Calculated properties

HISS gives O-vacancy defect near the interface of an amorphous La2O3 film on amorphous SiO2 (0.3 angstroms inside the SiO2 (amorphous) from interface 1) (remark: one site in one model; shallow levels aren't counted) an equilibrium charge state for E_F = E_VBM of a-La2O3 of 2 e and a stable charge state at the CBM of amorphous La2O3 of 0.00 e.